{"compound": "BaSnSi2O6", "space_group": "Cmcm", "method": "r2SCAN", "hull distance [meV per atom]": 1, "atomization energy per atom [eV/atom]": 6.00, "density [g/cc]": 4.48, "spin-orbit-corrected formation energy per atom [eV/atom]": -2.830}
{"compound": "Be4Si2O7(OH)2", "space_group": "Cmc2_1", "experimental value": "density = 2.6 g/cm³ (bertrandite, 298 K)", "method": "r2SCAN", "hull distance [meV per atom]": 0.0, "atomization energy per atom [eV/atom]": 5.89, "density [g/cc]": 2.62}
{"compound": "Ba2LaSbO6", "space_group": "C2/m", "method": "r2SCAN", "hull distance [meV per atom]": 0.0, "atomization energy per atom [eV/atom]": 5.62, "density [g/cc]": 6.49, "spin-orbit-corrected formation energy per atom [eV/atom]": -2.859}
{"compound": "CuScTe2", "space_group": "R3m", "method": "r2SCAN+rVV10", "hull distance [meV per atom]": 8, "atomization energy per atom [eV/atom]": 4.26, "density [g/cc]": 5.80, "spin-orbit-corrected formation energy per atom [eV/atom]": -0.909}
{"compound": "Ni3Fe4(PO4)6", "space_group": "P-1", "method": "r2SCAN+U", "hull distance [meV per atom]": 0.0, "density [g/cc]": 3.98}
{"compound": "Cu2MgSnSe4", "space_group": "I-42m", "experimental value": "density = 5.188 g/cm³ (tetragonal, polycrystal, directly measured)", "method": "r2SCAN", "hull distance [meV per atom]": 20, "atomization energy per atom [eV/atom]": 3.47, "density [g/cc]": 5.06, "spin-orbit-corrected formation energy per atom [eV/atom]": -0.614}
{"compound": "KY(BH4)4", "space_group": "Cmcm", "method": "r2SCAN", "hull distance [meV per atom]": 6, "atomization energy per atom [eV/atom]": 3.41, "density [g/cc]": 1.24}
{"compound": "Na4Al3Si3O12Br", "space_group": "P-43n", "method": "r2SCAN", "hull distance [meV per atom]": 0.0, "atomization energy per atom [eV/atom]": 5.70, "density [g/cc]": 2.47}
{"compound": "PtSe2", "space_group": "R-3m", "experimental value": "PtSe2 (P-3m1): density = 9.53 g/cm³", "method": "r2SCAN+rVV10", "hull distance [meV per atom]": 10, "atomization energy per atom [eV/atom]": 4.27, "density [g/cc]": 8.63, "spin-orbit-corrected formation energy per atom [eV/atom]": -0.425}
{"compound": "perovskite NdCrO3", "experimental value": "density = 7.088 g/cm³ (perovskite, from unit-cell volume)", "method": "r2SCAN+U", "remark": "4f levels left out", "hull distance [meV per atom]": 0.0, "density [g/cc]": 7.02, "net moment of the non-4f electrons [μB per formula unit]": 0.00}
{"compound": "LaCoSeO6", "space_group": "P312", "method": "r2SCAN+U", "hull distance [meV per atom]": 38, "density [g/cc]": 5.70}
{"compound": "LuTa3O9", "space_group": "P2_1/m", "method": "r2SCAN", "hull distance [meV per atom]": 5, "atomization energy per atom [eV/atom]": 7.42, "density [g/cc]": 9.07, "spin-orbit-corrected formation energy per atom [eV/atom]": -3.281}
{"compound": "rhombohedral NaAsF6", "space_group": "R-3", "method": "r2SCAN", "hull distance [meV per atom]": 0.0, "atomization energy per atom [eV/atom]": 3.74, "density [g/cc]": 3.24}
{"compound": "rhombohedral NdOF", "space_group": "R-3m", "experimental value": "NdOF (phase not stated): density = 6.69 g/cm³", "method": "r2SCAN", "remark": "4f levels left out", "hull distance [meV per atom]": 0.0, "density [g/cc]": 6.63}
{"compound": "Ba3CdTa2O9", "space_group": "P-3m1", "method": "r2SCAN", "hull distance [meV per atom]": 0.0, "atomization energy per atom [eV/atom]": 6.31, "density [g/cc]": 7.84, "spin-orbit-corrected formation energy per atom [eV/atom]": -3.060}
{"compound": "Ag2PtF6", "space_group": "R-3", "method": "r2SCAN+rVV10", "hull distance [meV per atom]": 0.0, "atomization energy per atom [eV/atom]": 3.42, "density [g/cc]": 7.15, "spin-orbit-corrected formation energy per atom [eV/atom]": -1.458}